First-principles data

[RPBE//rev-vdW-DF2] atomic hydrogen adsorbed on the Ir(111) surface at a cyclopentadienyl precoverage of 1.9 nm⁻², cell cross-section 1.61 nm^2 (remark: the same calculation in rev-vdW-DF2 missed its lab check on clean surfaces; the layer has a lower arrangement that the search missed): formation energy E_f with respect to gaseous H2 = -0.35 eV